DFT results

Sr2CoTeO6 (space group P21/c) by r2SCAN+U shifted to the HSE06 gap → index of refraction at 11° to the b-axis for a wavelength of 589 nm 1.99, refractive index at 589 nm nearly normal to the ab plane 1.99, real part of the refractive index at 589 nm with the electric field 13° off the a axis 2.00
lanthanum nickel iridium oxide La2NiIrO6 (space group No. 2) by r2SCAN+U shifted to the HSE06 gap → n at 589 nm along the indicatrix axis 47° from the crystallographic c axis 2.14, index of refraction at 61° to the b-axis for a wavelength of 589 nm 2.39, real part of the refractive index at 589 nm with the electric field 28° off the a axis 2.54
Co2As2O7 (space group No. 1) by r2SCAN+U shifted to the HSE06 gap → real part of the refractive index at 589 nm with the electric field 32° off the a axis 1.89, index of refraction at 38° to the b-axis for a wavelength of 589 nm 1.90, n at 589 nm along the indicatrix axis 50° from the crystallographic c axis 1.91
calcium scandium tungsten oxide Ca2ScWO6 (space group No. 14) by r2SCAN+U shifted to the HSE06 gap → refractive index at 589 nm normal to the ab plane 1.66, refractive index n_b at 589 nm 1.92, n_a(589 nm) 1.98
potassium yttrium magnesium sulfide KYMgS3 (space group No. 11) by r2SCAN+rVV10 shifted to the HSE06 gap → n at 589 nm along the indicatrix axis 35° from the crystallographic c axis 2.03, real part of the refractive index at 589 nm with the electric field 50° off the a axis 2.13, refractive index n_b at 589 nm 2.14
calcium aluminum phosphide Ca3AlP3 (space group No. 2) by r2SCAN+rVV10 shifted to the HSE06 gap → real part of the refractive index at 589 nm with the electric field 39° off the a axis 2.88, n at 589 nm along the indicatrix axis 44° from the crystallographic c axis 3.01, index of refraction at 13° to the b-axis for a wavelength of 589 nm 3.08
Sr5Sb2O2 (space group Ima2) by r2SCAN+rVV10 shifted to the HSE06 gap → n_a(589 nm) 3.09, refractive index n_b at 589 nm 3.20, refractive index at 589 nm for light polarized along c 3.13
FeSbO2Cl (space group No. 1) by r2SCAN+U+rVV10 shifted to the HSE06 gap → index of refraction at 26° to the b-axis for a wavelength of 589 nm 2.15, principal refractive index at 589 nm (axis close to the bc-plane normal) 2.22, n at 589 nm along the indicatrix axis 13° from the crystallographic c axis 2.26
BiOF (space group No. 57) by r2SCAN shifted to the HSE06 gap + SOC → n_a(589 nm) 2.14, refractive index n_b at 589 nm 2.28, refractive index at 589 nm for light polarized along c 2.26 [experimental value: BiOF (zavaritskite, P4/nmm): refractive index 2.213 (at 589 nm, in the basal plane), refractive index 2.213 (at 589 nm)]
AgCSO3F3 (space group R-3) by r2SCAN+rVV10 shifted to the HSE06 gap → ordinary refractive index at 589 nm 1.61, refractive index at 589 nm for light polarized along c 1.57
francium bismuth oxide Fr2Bi2O5 (space group No. 1) by r2SCAN shifted to the HSE06 gap → refractive index at 589 nm nearly normal to the ab plane 1.94, real part of the refractive index at 589 nm with the electric field 27° off the a axis 2.06, index of refraction at 10° to the b-axis for a wavelength of 589 nm 2.10
thallium magnesium ruthenium fluoride TlMgRuF6 (space group No. 8) by r2SCAN shifted to the HSE06 gap → RI (589 nm, ⊥ bc plane) 1.62, refractive index n_b at 589 nm 1.65, refractive index at 589 nm for light polarized along c 1.84